DFT results

Calculations on an O atom (bonded to 2 Ga and 2 Zn; 3.97 Å from the defect) at an O vacancy (charge +2; the missing O was bonded to 3 In and 1 Zn; nearest metals In at 1.8 Å, Zn at 2.2 Å, In at 2.4 Å, In at 2.6 Å and Zn at 3.3 Å) in a-InGaZnO4 (cooling rate 270 K/ps) with r²SCAN (remark: such values missed their lab check; a learned potential made the glass; includes a lasting rearrangement of the glass) yield a ¹⁷O quadrupolar coupling constant C_Q of -3.03 MHz and a quadrupolar asymmetry of 0.42.